an O vacancy with added 2 H near the interface of HfO2/SiO2 on Si(001) (0.1 Å into the amorphous SiO2 from interface 1, the upper (001) face of Si against SiO2) was studied in hybrid DFT (HSE06) (remark: one site in one model; not checked against measurements), where its binding energy (positive if bound) relative to 2 separate atoms of interstitial H 6.5 Å into the Si (Fermi level at the VBM of Si) equals 1.75 eV, its binding energy (positive if bound) relative to 2 separate atoms of interstitial H 6.5 Å into the Si (Fermi level at mid-gap of Si) equals 2.88 eV and its binding energy (positive if bound) relative to 2 separate atoms of interstitial H 6.5 Å into the Si (Fermi level at the CBM of Si) equals 2.65 eV.